Computed values

compound	system	functional	remark	initial-state O 1s binding energy relative to the average for oxygen in the defect-free film [eV]	initial-state O 1s core-level binding energy shift relative to the same atom in the defect-free structure [eV]
amorphous InGaZnO4	O atom (bonded to 3 In; 3.75 Å from the defect) at an O vacancy holding one H (charge +1; as H on metal; the missing O was bonded to 1 In, 2 Ga and 1 Zn; nearest metals Zn at 2.0 Å, Ga at 2.2 Å, In at 2.3 Å, Zn at 3.3 Å and Ga at 3.4 Å)	r2SCAN meta-GGA	not checked against measurements; a learned potential made the glass; includes a lasting rearrangement of the glass; without the cell's charged background, about 0.2 eV higher per unit of positive charge; with the core hole its sign may differ	-0.49	0.04